compound	space group	case	theory	remark	result
gaseous TeOCl2	-	name: dichlorooxotellurium	binary-encounter-Bethe (BEB) theory on Hartree-Fock orbitals with an ωB97M-V threshold	not checked against measurements	electron-impact total ionization cross section (TICS) at 100 eV 10.8 Å²; electron-impact total ionization cross section (TICS) at 200 eV 8.55 Å²; electron-impact total ionization cross section (TICS) at 500 eV 4.99 Å²; electron-impact total ionization cross section (TICS) at 1000 eV 3.01 Å²
gaseous InH2(CF3)	-	-	PBE0-D3(BJ)	-	molecular dipole 2.66 D; ε_HOMO -8.18 eV; calculated H-L gap 5.86 eV; zero-point vibrational energy 64.6 kJ mol⁻¹; standard absolute molar entropy, 298 K 356 J/(mol K); strongest infrared absorption peak, harmonic wavenumber 1156 cm⁻¹
In-Ga-Zn oxide (amorphous, 4:2:3 metal atomic ratio)	-	O atom (bonded to 1 In and 2 Ga at 1.88 to 2.11 Å), no defects, quench #5	LAK on r²SCAN geometries	such values missed their lab check; a learned potential made the glass	¹⁷O C_Q 4.20 MHz
one added water molecule (whole or as two hydroxyls) in amorphous In-Ga oxide (In:Ga = 1:5)	-	at a site beside a void where it rests at charge 0 as two hydroxyls, with O bonded to Ga at 1.89 Å, In at 2.20 Å, Ga at 2.26 Å, and O bonded to Ga at 1.93 Å, Ga at 1.94 Å	HSE06 (relaxed in HSE06)	a learned potential made the glass; not checked against measurements, and a related check on crystals missed; one site in one model	energy difference ΔE (two hydroxyls minus intact molecule) -0.66 eV
[Fe(C2H7NO)(H2O)5]³⁺ dissolved in water	-	octahedral, sextet, ligand bound by 1 alcohol O, protonated at amine N; ligand, in any protonation state: ethanolamine	ωB97M-V/SMD//B3LYP-D4 with no outer waters	-	q_IAO(Fe) 1.86 e; intrinsic atomic orbital charge on the ethanolamine ligand 0.50 e; IAO charge per coordinated H2O (avg.) 0.13 e; highest IAO charge on any H atom 0.448 e; net spin population (α − β) on Fe 4.25
ferroelectric orthorhombic zirconium oxide	-	Ar interstitial defect (Ar_i)	r²SCAN	this charge state isn't settled	dNN(Ar–O) at q = -2 2.42 Å
am-In2O3	-	O atom (of a hydroxyl; neighbours In at 2.16 Å (which has 5 O), In at 2.33 Å (5 O), In at 2.34 Å (6 O); H at 0.967 Å; 0.97 Å from the defect) at interstitial H (charge +1; as a hydroxyl; nearest metals In at 2.7 Å, In at 2.7 Å, In at 2.7 Å, In at 2.8 Å and In at 2.9 Å), smeared by 1 eV, energy axis anchored to the peak position measured for ZnO	r²SCAN with half a core hole	such values missed their lab check; a learned potential made the glass	rising-edge energy at 0.25 Mb in the O K-edge absorption spectrum 533.08 eV; O K-edge XAS centroid (528–548 eV) 539.84 eV; O K-edge absorption peak energy (single peak) 538.8 eV
Ru growth on Ru(0001) by thermal ALD with Ru(acac)2(CO)2 as the precursor and NH3 followed by H2 as co-reactants	-	doses: 10 Pa for 2 s then 100 Pa for 10 s then 100 Pa for 10 s, with 5 s purges, acac: acetylacetonate	a mean-field microkinetic model on rev-vdW-DF2 (worse than guessing on published processes)	this model missed its lab check; the model has no sink for the precursor's carbon, so any that stays limits growth; no growth of Ru, with solid C favoured; that may be false, as this functional puts deposition too far uphill; not yet steady	net Ru deposition per ALD cycle at 100 °C 0.0089 atoms/nm²
gaseous MoO2H	-	name: hydridodioxomolybdenum	ωB97X-D3(BJ)	-	Mo partial atomic charge (Hirshfeld) 0.83 e; Hirshfeld charge q(O) per atom -0.35 e; H partial atomic charge (Hirshfeld) -0.13 e; Mo Hirshfeld spin population 0.91; Hirshfeld spin population per O atom 0.04; H Hirshfeld spin population 0.00
CaZn2Al2	I4/mmm	(100) top surface, current in that plane and perpendicular to [010], single crystal with fully diffuse surfaces	r²SCAN + a Boltzmann size-effect model	not checked against measurements; its bulk resistivity comes from a calculation that missed its lab check	line resistivity at 295 K (5 nm CD, aspect ratio 1) 26.1 uOhm cm; line resistivity at 295 K (10 nm CD, aspect ratio 1) 18.8 uOhm cm; line resistivity at 295 K (20 nm CD, aspect ratio 1) 14.7 uOhm cm
Al(CH3)2Cp adsorbed on Al/Co-terminated CoAl(110)	-	-	rev-vdW-DF2	this method missed its lab check; some starts fell apart, so it may be short-lived	formation energy (against Al(CH3)2Cp(g)) -1.90 eV; formation energy relative to Al(s), CH4(g) and H2(g) 5.15 eV
amorphous Al2O3 surface at a coverage of 7.2 OH per nm²	-	surface O atom (bonded to H and Al, and to Si of the adsorbate; level with the adsorbate-free surface's top heavy atom) beside intact adsorbed Si(nPr)Cl3, surface coverage 0.90 nm⁻²	PBEsol ΔSCF on r²SCAN+rVV10 geometries	its lab check passed, but had no case like this; one small patch, and a learned potential made the glass; the surface is metastable, as it has a lower form; at best metastable, as a reacted form is lower; a bond of the surface opens	BE(O 1s) relative to E_vac of the surface prior to adsorption (single-line experimental calibration) 538.71 eV; O 1s CLS relative to the substrate component 2.66 eV